{"formula": "NiAs-type manganese telluride", "xc": "DFT (r2SCAN)", "density [g/cc]": 6.19, "E_hull (compound itself excluded from the hull) [meV per atom]": 48, "cohesive energy [eV/atom]": 3.31, "expt.": "density = 6 g/cm³ (hexagonal, 298 K), cohesive energy = 585 kJ/mol, or 3.03 eV per atom (heats of formation)"}
{"formula": "AlTiBO5", "sg": "Pnnm", "xc": "r2SCAN+U", "density [g/cc]": 3.35, "E_hull (compound itself excluded from the hull) [meV per atom]": 47}
{"formula": "Ba₂SnWO₆ (barium tin tungsten oxide)", "sg": "R3", "xc": "DFT (r2SCAN)", "density [g/cc]": 6.62, "cohesive energy [eV/atom]": 5.75}
{"formula": "Pt₂B (platinum boride)", "sg": "P4₂/mnm", "xc": "DFT (r2SCAN)", "density [g/cc]": 16.60, "E_hull (compound itself excluded from the hull) [meV per atom]": 76, "cohesive energy [eV/atom]": 6.06, "Fermi-level density of states [per eV per atom]": 0.30}
{"formula": "NiPtS₂ (nickel platinum sulfide)", "sg": "Pmna", "xc": "DFT (r2SCAN)", "density [g/cc]": 7.67}
{"formula": "Ga1 Ge1 N3 Zn1", "sg": "C222", "xc": "DFT (r2SCAN)", "density [g/cc]": 6.11, "E_hull (compound itself excluded from the hull) [meV per atom]": 30, "cohesive energy [eV/atom]": 4.17}
{"formula": "Cs₂Li₃VO₄ (cesium lithium vanadium oxide)", "sg": "Ibam", "xc": "r2SCAN+U", "density [g/cc]": 4.39, "E_hull (compound itself excluded from the hull) [meV per atom]": 81}
{"formula": "Rb₂Si₂O₅ (rubidium disilicate)", "sg": "C2/c", "xc": "DFT (PBEsol)", "density [g/cc]": 3.36, "E_hull (compound itself excluded from the hull) [meV per atom]": 17, "expt.": "Rb2Si2O5 (amorphous): density = 3.275 g/cm³"}
{"formula": "PrPd₄Te₂ (praseodymium palladium telluride)", "sg": "P4₂/mnm", "xc": "DFT (r2SCAN)", "density [g/cc]": 9.72, "E_hull (compound itself excluded from the hull) [meV per atom]": -26, "Fermi-level density of states [per eV per atom]": 0.54}
{"formula": "Na5Pr4Ge4O16F", "sg": "I-4", "xc": "DFT (r2SCAN)", "density [g/cc]": 4.92, "E_hull (compound itself excluded from the hull) [meV per atom]": 2}
{"formula": "CuCr2Te4", "sg": "Fd-3m", "xc": "DFT (r2SCAN)", "density [g/cc]": 6.40, "E_hull (compound itself excluded from the hull) [meV per atom]": -32, "cohesive energy [eV/atom]": 3.25, "Fermi-level density of states [per eV per atom]": 0.34, "expt.": "density = 6.67 g/cm³ (spinel)"}
{"formula": "Zr3B4N", "sg": "P-6m2", "xc": "DFT (r2SCAN)", "density [g/cc]": 6.40, "E_hull (compound itself excluded from the hull) [meV per atom]": 24, "cohesive energy [eV/atom]": 7.09, "Fermi-level density of states [per eV per atom]": 0.17}